{"formula": "In9 Ru4 Y11", "sg": "No. 65", "xc": "r2SCAN", "worst-axis resistivity scaling figure of merit ρ0 × λ [×10⁻¹⁶ Ω m²]": 87.6}
{"formula": "C1 Nb2 Se1", "sg": "No. 194", "xc": "r2SCAN", "worst-axis resistivity scaling figure of merit ρ0 × λ [×10⁻¹⁶ Ω m²]": 35.6}
{"formula": "Na2Ag2Br5", "sg": "Ima2", "xc": "r2SCAN+rVV10", "worst-axis resistivity scaling figure of merit ρ0 × λ [×10⁻¹⁶ Ω m²]": 53.8}
{"formula": "CuIn2Ga8", "sg": "P4/mmm", "xc": "r2SCAN", "worst-axis resistivity scaling figure of merit ρ0 × λ [×10⁻¹⁶ Ω m²]": 17.0}
{"formula": "K3ZnF6", "sg": "P21/c", "xc": "r2SCAN", "worst-axis resistivity scaling figure of merit ρ0 × λ [×10⁻¹⁶ Ω m²]": 113, "spin polarization of the current [%]": -100}
{"formula": "Zr2CuZn", "sg": "P4/mmm", "xc": "r2SCAN", "worst-axis resistivity scaling figure of merit ρ0 × λ [×10⁻¹⁶ Ω m²]": 12.6}
{"formula": "La3Cu2Sn7", "sg": "Cmmm", "xc": "r2SCAN", "worst-axis resistivity scaling figure of merit ρ0 × λ [×10⁻¹⁶ Ω m²]": 34.8}
{"formula": "As1 Pt3 Sr1", "sg": "No. 107", "xc": "r2SCAN", "worst-axis resistivity scaling figure of merit ρ0 × λ [×10⁻¹⁶ Ω m²]": 18.0}
{"formula": "In2 La2 Pd1", "sg": "No. 12", "xc": "r2SCAN", "worst-axis resistivity scaling figure of merit ρ0 × λ [×10⁻¹⁶ Ω m²]": 58.0}
{"formula": "Al2 Ca2 In1 Pt5", "sg": "No. 127", "xc": "r2SCAN", "worst-axis resistivity scaling figure of merit ρ0 × λ [×10⁻¹⁶ Ω m²]": 20.3}
{"formula": "In5 Ru2 Sc4", "sg": "No. 10", "xc": "r2SCAN", "worst-axis resistivity scaling figure of merit ρ0 × λ [×10⁻¹⁶ Ω m²]": 20.3}
{"formula": "Al5 Pd2 Zr1", "sg": "No. 139", "xc": "r2SCAN", "worst-axis resistivity scaling figure of merit ρ0 × λ [×10⁻¹⁶ Ω m²]": 46.2}
{"formula": "Ga1 H1 Zr1", "sg": "No. 62", "xc": "r2SCAN", "worst-axis resistivity scaling figure of merit ρ0 × λ [×10⁻¹⁶ Ω m²]": 43.0}
{"formula": "La3 Ni1 Zn3", "sg": "No. 44", "xc": "r2SCAN", "worst-axis resistivity scaling figure of merit ρ0 × λ [×10⁻¹⁶ Ω m²]": 33.5}
{"formula": "Ag3 Ga4 Mg2", "sg": "No. 12", "xc": "r2SCAN", "worst-axis resistivity scaling figure of merit ρ0 × λ [×10⁻¹⁶ Ω m²]": 16.2}
{"formula": "BaSrZn2Si2", "sg": "P-3m1", "xc": "r2SCAN", "worst-axis resistivity scaling figure of merit ρ0 × λ [×10⁻¹⁶ Ω m²]": 152}
{"formula": "Bi3MgZn2O8", "sg": "P-1", "xc": "r2SCAN", "worst-axis resistivity scaling figure of merit ρ0 × λ [×10⁻¹⁶ Ω m²]": 142, "spin polarization of the current [%]": -15}
{"formula": "Sr6MgZn2", "sg": "Immm", "xc": "r2SCAN", "worst-axis resistivity scaling figure of merit ρ0 × λ [×10⁻¹⁶ Ω m²]": 51.5, "spin polarization of the current [%]": 16}
{"formula": "Ca3Au7Ga4", "sg": "C2/m", "xc": "r2SCAN", "worst-axis resistivity scaling figure of merit ρ0 × λ [×10⁻¹⁶ Ω m²]": 21.7}
{"formula": "Co1 Pt1 V1", "sg": "No. 63", "xc": "r2SCAN", "worst-axis resistivity scaling figure of merit ρ0 × λ [×10⁻¹⁶ Ω m²]": 37.7}
{"formula": "Au6 In2 Sn1", "sg": "No. 12", "xc": "r2SCAN", "worst-axis resistivity scaling figure of merit ρ0 × λ [×10⁻¹⁶ Ω m²]": 17.3}
{"formula": "WRh8", "sg": "I4/mmm", "xc": "r2SCAN", "worst-axis resistivity scaling figure of merit ρ0 × λ [×10⁻¹⁶ Ω m²]": 8.54}
{"formula": "Cr1 F2 In1 Se1", "sg": "No. 123", "xc": "r2SCAN", "worst-axis resistivity scaling figure of merit ρ0 × λ [×10⁻¹⁶ Ω m²]": 40.6, "spin polarization of the current [%]": 7}
{"formula": "Pd8Si2Te", "sg": "C2/m", "xc": "r2SCAN", "worst-axis resistivity scaling figure of merit ρ0 × λ [×10⁻¹⁶ Ω m²]": 20.1}